{"compound": "BeCd4Zn3Te8", "space_group": "Pm, #6", "system": "(100) plane strained biaxially by +2%, remaining dimensions unchanged", "method": "PET-MAD-S 1.6 (machine-learned potential)", "energy relative to the unstrained cell [meV/atom]": 7.192, "mean in-plane stress, positive in tension [GPa]": 1.794}
{"compound": "HfTi5N6", "space_group": "C2/m, #12", "system": "+1.6% uniaxial deformation along [100]", "method": "GFN1-xTB (tight binding)", "energy relative to the unstrained cell [meV/atom]": 2.240, "uniaxial stress, positive in tension [GPa]": 4.275}
{"compound": "MgPd3", "space_group": "Cmmm, #65", "system": "-1.2% uniaxial deformation along [001]", "method": "PBE", "remark": "doubtful", "energy relative to the unstrained cell [meV/atom]": 0.538}
{"compound": "GaAl2N3", "space_group": "Cm, #8", "system": "ε_biax = -0.75% in the (010) plane", "method": "PET-OMAD-S (machine-learned potential)", "energy relative to the unstrained cell [meV/atom]": 1.478, "mean in-plane stress, positive in tension [GPa]": -2.896}
{"compound": "WMo2Si6", "space_group": "C222, #21", "system": "uniaxial [001] strain of -2.4%, laterally clamped", "method": "r²SCAN", "energy relative to the unstrained cell [meV/atom]": 11.69, "uniaxial stress, positive in tension [GPa]": -11.97}
{"compound": "Sn2SSe3", "space_group": "Pm, #6", "system": "+2.4% uniaxial deformation along [001]", "method": "PBE+D3(BJ)", "energy relative to the unstrained cell [meV/atom]": 3.953, "uniaxial stress, positive in tension [GPa]": 2.171}
{"compound": "Ag2PbO2", "space_group": "C2/c, #15", "system": "ε_biax = +3% in the (001) plane", "method": "PBE", "energy relative to the unstrained cell [meV/atom]": 3.663, "mean in-plane stress, positive in tension [GPa]": 1.175}
{"compound": "NaTlO", "space_group": "P63mc, #186", "system": "(0001) plane strained biaxially by +1%, remaining dimensions unchanged", "method": "PET-OMat-S (machine-learned potential)", "energy relative to the unstrained cell [meV/atom]": 1.030, "mean in-plane stress, positive in tension [GPa]": 0.758}
{"compound": "Zn2NiO3", "space_group": "P-3m1, #164", "system": "ε_biax = -2% in the (0001) plane", "method": "PET-OMat-S (machine-learned potential)", "energy relative to the unstrained cell [meV/atom]": 7.852, "mean in-plane stress, positive in tension [GPa]": -6.490}
{"compound": "CsTe2O6", "space_group": "R-3m, #166", "system": "ε_biax = +1% in the (11-20) plane", "method": "PBEsol", "energy relative to the unstrained cell [meV/atom]": 2.239, "mean in-plane stress, positive in tension [GPa]": 2.223}
{"compound": "PtNiSi2", "space_group": "Pmn21, #31", "system": "ε_biax = +1.5% in the (010) plane", "method": "MACE-MPA-0 (machine-learned potential)", "energy relative to the unstrained cell [meV/atom]": 4.099, "mean in-plane stress, positive in tension [GPa]": 3.135}
{"compound": "AgAuCu3Al5", "space_group": "Cm, #8", "system": "ε_biax = -1% in the (100) plane", "method": "PET-OMat-S (machine-learned potential)", "energy relative to the unstrained cell [meV/atom]": 1.719, "mean in-plane stress, positive in tension [GPa]": -1.779}
{"compound": "TiTa2NbC4", "space_group": "R3m, #160", "system": "(0001) plane strained biaxially by +2%, remaining dimensions unchanged", "method": "PET-MAD-S 1.6 (machine-learned potential)", "energy relative to the unstrained cell [meV/atom]": 14.79, "mean in-plane stress, positive in tension [GPa]": 10.57}
{"compound": "wurtzite AlP", "space_group": "P63mc", "system": "+2% biaxial strain in the (0001) plane", "method": "revPBE+D3(BJ)", "energy relative to the unstrained cell [meV/atom]": 9.493, "mean in-plane stress, positive in tension [GPa]": 3.776}
{"compound": "CdZnSn4O10", "space_group": "Amm2", "system": "+1% biaxial strain in the (010) plane", "method": "LDA", "energy relative to the unstrained cell [meV/atom]": 2.003, "mean in-plane stress, positive in tension [GPa]": 2.406}
{"compound": "Mg3CTe", "space_group": "Pm-3m, #221", "system": "ε_biax = +1.6% in the (001) plane", "method": "PBEsol+D3(BJ)", "energy relative to the unstrained cell [meV/atom]": 4.472, "mean in-plane stress, positive in tension [GPa]": 2.491}
{"compound": "Si2AsP", "system": "sheet, -1% biaxial strain in its plane", "method": "SevenNet-l3i5 (machine-learned potential)", "energy relative to the unstrained cell [meV/atom]": 1.553, "mean in-plane stress, positive in tension [N/m]": -0.799}
{"compound": "AgCuCl2", "space_group": "P3m1", "system": "-2.4% biaxial strain in the (0001) plane", "method": "PET-OMat-S (machine-learned potential)", "energy relative to the unstrained cell [meV/atom]": 2.996, "mean in-plane stress, positive in tension [GPa]": -0.860}
{"compound": "LiNa2CuSe2", "space_group": "P-6m2, #187", "system": "ε_biax = +0.5% in the (0001) plane", "method": "PBEsol", "energy relative to the unstrained cell [meV/atom]": 0.342, "mean in-plane stress, positive in tension [GPa]": 0.595}
{"compound": "BaCu2SnSe4", "space_group": "Ama2, #40", "system": "ε_biax = -2% in the (001) plane", "method": "PBE", "energy relative to the unstrained cell [meV/atom]": 5.371, "mean in-plane stress, positive in tension [GPa]": -1.537}
{"compound": "CdZnF4", "space_group": "Cmmm, #65", "system": "-2% uniaxial deformation along [100]", "method": "PBEsol", "energy relative to the unstrained cell [meV/atom]": 2.108, "uniaxial stress, positive in tension [GPa]": -2.188}
{"compound": "Ga2BAs3", "space_group": "P3m1, #156", "system": "(10-10) plane strained biaxially by +3.6%, remaining dimensions unchanged", "method": "PBE+D3", "energy relative to the unstrained cell [meV/atom]": 29.76, "mean in-plane stress, positive in tension [GPa]": 5.912}
{"compound": "B4 ZnO", "system": "uniaxial [0001] strain of +2.4%, laterally clamped", "method": "CHGNet 0.3.0 (machine-learned potential)", "energy relative to the unstrained cell [meV/atom]": 4.119, "uniaxial stress, positive in tension [GPa]": 4.367}
{"compound": "Pb4SSeTe2", "space_group": "C2/m, #12", "system": "-1.5% uniaxial deformation along [100]", "method": "LDA", "energy relative to the unstrained cell [meV/atom]": 0.973, "uniaxial stress, positive in tension [GPa]": -0.687}